Calculated properties

According to r2SCAN ΔSCF on r2SCAN+rVV10 geometries, a surface N atom (bonded to 2 H, and to W of the adsorbate; 2.7 Å above the adsorbate-free surface's top heavy atom) beside reacted WF6 (split into F5H2NW (with NH2 from the slab, on N) and F (on Al)) on AlN(10-10), with one NH2 on each top Al and one H on each top N (coverage 1.08 per nm²) (remark: its lab check passed, but had no case like this; other products may be lower; less sure, as electrons probably drifted into a level that the hole pulls down) has a N 1s binding energy (referenced to the vacuum level of the adsorbate-free surface, calibrated to one measured line) of 402.89 eV, a ΔBE(N 1s) vs. the substrate peak of 2.02 eV and a ΔBE_final(N 1s) vs. substrate peak of 0.71 eV.
According to r2SCAN ΔSCF on r2SCAN+rVV10 geometries, a surface N atom (bonded to H and 3 Ti, and to Al of the adsorbate; 0.2 Å above the adsorbate-free surface's top heavy atom) beside the adsorbed product of the step N-H* + AlMe2(OiPr) → N-AlMe(OiPr)* + CH4 on fully NH-covered TiN(111), with NH on the N sites that continue the bulk lattice (coverage 1.08 per nm²) (remark: its lab check passed, but had no case like this; an idealized termination; the product may have lower forms) has a N 1s core-level binding energy (CLBE, Fermi-level reference, aligned to one measured peak) of 397.18 eV, a ΔBE(N 1s) vs. the substrate peak of -0.03 eV, an initial-state part of BE(N 1s) − BE(substrate N 1s) of -0.71 eV and a ΔBE_final(N 1s) vs. substrate peak of 0.68 eV.
According to PBEsol ΔSCF on r2SCAN+rVV10 geometries, an N atom (in C6H18N3Sn; bonded to 2 C and Sn, and to Ge of the surface; one of 2 alike) of the adsorbed product of the step Sn(NMe2)4 → Sn(NMe2)3* + NMe2* on bare Ge(100), with buckled dimers (p(2×2)) (coverage 0.78 per nm²) (remark: its lab check passed, but had no case like this; the product may have lower forms) has a N 1s binding energy (referenced to the vacuum level of the adsorbate-free surface, calibrated to one measured line) of 404.05 eV.
According to r2SCAN ΔSCF on r2SCAN+rVV10 geometries, an N atom (bonded to 2 C and Si, and to Zr of the surface) of intact adsorbed SiH2(NEt2)2 on ZrO2(-111) (monoclinic, hydroxylated, bridging OH at 4.5 nm⁻²) (coverage 0.75 per nm²) (remark: its lab check passed, but had no case like this; a bond of the surface opens) has a N 1s binding energy (referenced to the vacuum level of the adsorbate-free surface, calibrated to one measured line) of 403.09 eV.